Calculated properties

crystal; space group; theory; density [g/cm³]; energy above competing phases [meV/atom]; cohesive energy [eV/atom]; states at Fermi level [per eV per atom]
YCoAl2; Cmcm; DFT (PBE); 4.71; -23; 4.56; 0.82